Simulation summary

Li4Pa3HfSe8 (space group R-3m, no. 166) was studied in r²SCAN, where its computed band gap Eg equals 0.00 eV.
Pt2AgAu4 (space group P1) was studied in r²SCAN, where its formation energy from the elements equals 0.00 eV/atom.
Within r²SCAN, LiTaO3 (space group Pnma, no. 62) is found to have a Ta 5d orbital occupancy per atom of 2.3, an occupied Ta 5d band center relative to the valence band maximum of -4.03 eV, an O 2p orbital occupancy per atom of 5.0 and an occupied O 2p band center relative to the valence band maximum of -2.58 eV.
Within r²SCAN, Hf2Ni5Cu2 (space group C2/m) is found to have an unsigned quadrupole coupling constant (QCC) of Cu of 21.7 MHz and a frequency of the uppermost Cu NQR line of 12.0 MHz.
IrSBr (space group Pmmn) was studied in r2SCAN+rVV10 shifted to the HSE06 gap, where its n∞ equals 3.44, its ε∞ equals 11.8, its refractive index n (λ = 589 nm) equals 3.93, its long-wavelength Δn equals 1.928, its birefringence at 589 nm equals 3.044 and its photon energy at which the direct absorption coefficient reaches 1 μm⁻¹ equals 1.15 eV.
Within r2SCAN shifted to the HSE06 gap, Cs5Au4I (space group P4/mmm) is found to have a n∞ of 2.27, an ε∞ of 5.18, a refractive index n (λ = 589 nm) of 2.63, a long-wavelength Δn of 0.007, a birefringence at 589 nm of 0.046 and a photon energy at which the direct absorption coefficient reaches 1 μm⁻¹ of 2.21 eV.
CaAg3Zn2 (space group Cmcm, no. 63) was studied in r²SCAN, where its DOS(EF) equals 0.37 per eV per atom.
Fr2Se2 (space group Immm, no. 71) was studied in r2SCAN+rVV10, where its average volume per atom equals 49.3 Å³ per atom.
Within r²SCAN, Fe5NiSi2 (space group P-4m2, no. 115) is found to have a Fe 3d orbital occupancy per atom of 6.9, a band center ε_3d − EF of occupied Fe states of -2.62 eV, a Ni 3d orbital occupancy per atom of 8.9, a band center ε_3d − EF of occupied Ni states of -2.79 eV, a Si 3p orbital occupancy per atom of 3.3 and a band center ε_3p − EF of occupied Si states of -4.83 eV.
Within HSE, Hf2ON2 (space group P1, no. 1) is found to have a computed direct gap Eg^dir of 3.19 eV, a bandgap calculated with spin–orbit coupling (SOC) of 3.14 eV and a computed min. direct gap (incl. SOC) of 3.19 eV.
La2Pd6Si3 (space group P-62m, no. 189) was studied in r²SCAN, where its La 5d partial density of states at the Fermi level per eV per La atom equals 0.62, its La 4f partial density of states at the Fermi level per eV per La atom equals 0.086, its Pd 4d partial density of states at the Fermi level per eV per Pd atom equals 0.34 and its Si 3p partial density of states at the Fermi level per eV per Si atom equals 0.77.
La4Ru2Ag5 (space group P2/m, no. 10) was studied in r²SCAN, where its closest Ru–Ru contact distance equals 2.52 Å, its dNN(Ru–Ag) equals 2.78 Å, its closest Ag–Ag contact distance equals 2.82 Å and its dNN(La–Ru) equals 2.85 Å.
KBrF2 (space group R-3m) was studied in r²SCAN, where its density of states effective mass for electrons equals 1.2 m0, its conduction-band effective DOS at 300 K equals 3.4e+19 cm⁻³, its CB1–CB2 separation equals 3.10 eV, its effective mass (holes) equals 4.4 m0, its density-of-states mass md* for holes equals 6.7 m0 and its effective density of states in the valence band at 300 K equals 4.3e+20 cm⁻³.
Within r²SCAN, PtAg (space group P-6m2, no. 187) is found to have a formation energy from the elements of -0.07 eV/atom.
Within r²SCAN, TiTaGeC (space group P63mc, no. 186) is found to have a N(EF) with SOC of 0.43 per eV per atom.
Within r²SCAN, Ba2Ni2Au (space group Immm, no. 71) is found to have an unsigned quadrupole coupling constant (QCC) of Ni of 18.0 MHz and a frequency of the uppermost Ni NQR line of 9.49 MHz.